Simulation summary

LiC2HO2(010) (#2), film 4.7 angstroms in thickness | r2SCAN+rVV10 | conduction band minimum below the vacuum level: 3.31 eV
CoPS (#31) | PBEsol (remark: without LO-TO splitting) | highest phonon wavenumber at q = 0 (without LO–TO splitting): 464 cm^-1
MgPtIn, (110) film, about 11 Å thick, with Cd for the outermost In | HISS+SOC | mean density of states in a window of roughly ±0.2 eV centred on EF: 0.357 states/eV per atom
lanthanum nickel silver silicide (LaNiAgSi2) (#129) | PBEsol | V/N: 17.3 Å3/atom